Calculated properties

Ba₃Sn₂P₄ (#14), O_P center, 4e site at (0.07, 0.68, 0.2), most favorable growth conditions for the defect by r2SCAN+rVV10 with HSE06 band edges (remark: further charges may be stable) -> formation energy E_f of the defect with charge +1 for a Fermi level at the top of the valence band 1.02 eV, formation energy E_f of the defect with charge -1 for a Fermi level at the top of the valence band 2.73 eV
La₆FeGe₂S₁₄ (#143), (101̄0) face, top layer S, then S, La, GeS, LaS, S, La, S, S and Fe, from the bulk band edges by r2SCAN -> ionization energy 4.98 eV
ScInS₂ (#166), F_S center, in the growth regime where the defect forms most readily by r2SCAN with HSE06 band edges -> formation energy E_f of the defect with charge +1 for a Fermi level at the top of the valence band 0.22 eV, formation energy E_f of the defect with charge 0 for a Fermi level at the top of the valence band 1.05 eV
molybdenite (molybdenum disulfide) (#194), (Re_Mo–F_S) defect complex by HSE06 (remark: shallow levels aren't counted) -> q_max (most positive stable charge) 1 e, lowest stable charge state -1 e
protactinium nitride (#225), (110) face, top layer a half layer of PaN, then PaN by r2SCAN -> electron work function 2.63 eV
Cs₃(B₁₂H₁₂)Br (#166), (011̄2) face, top layer a half layer of Cs, then 2 H, from the bulk band edges by HSE06 -> ionization energy 6.14 eV
Cu2ZnSnS4 (I-4), Zn on Sn's site, in the growth that favours it most by r2SCAN with HSE06 band edges -> formation energy (EF = Eg/2) 1.41 eV
chromium phosphide (#62), (100) face, top layer P, then Cr by r2SCAN -> directionally averaged tensile surface stress 0.5 N/m
lead tetraborate (#31), Hᵢ center by r2SCAN with HSE06 band edges -> (+1/-1) level relative to the valence band maximum 4.13 eV, (+1/-1) level's depth below the conduction band minimum 1.50 eV
D03 triiron aluminide, neutral V_Fe center, 8c site (0.25, 0.25, 0.25), under Fe-rich conditions by r2SCAN -> formation energy without structural relaxation 1.45 eV, ΔM_tot -1.8 μB
Ga₂TeS₂ (#9), N_S center, 4a (0.03, 0.41, 0.11) by r2SCAN+rVV10 with HSE06 band edges (remark: further charges may be stable) -> (0/-1) level relative to the valence band maximum 0.25 eV, (0/-1) level's depth below the conduction band minimum 2.27 eV
zinc-blende gallium antimonide (#216), Hᵢ center by HSE06 (remark: the host may rearrange around H_i(-1)) -> magnetic moment (q = -1) 0 μB